First-principles data

CuWTi2(110) surface (No. 123), 4.5 Å thick film by r2SCAN+SOC → surface energy per unit area 2.23 J/m2
Bi2Au3Na2Rb (No. 166) by PBEsol → shear modulus (VRH average) 14.46 GPa, modulus of elasticity (Hill average) 36.65 GPa, elastic stiffness c11 49.50 GPa, elastic stiffness c12 25.89 GPa, elastic stiffness c13 16.95 GPa, elastic stiffness c33 29.85 GPa
GaZn2AuBa (No. 107), Ca at the Ba position, 1 out of 5 by r2SCAN → substitution energy 0.16 eV
Fe3Pd3PtNi2 (Cm) by optB88-vdW → near-Fermi-level density of states (DOS, window half-width ≈ 0.4 eV) 0.902 states/eV per atom, electron spin polarization in an energy window around EF -58.58 %, largest atomic spin magnetic moment 3.129 μ_B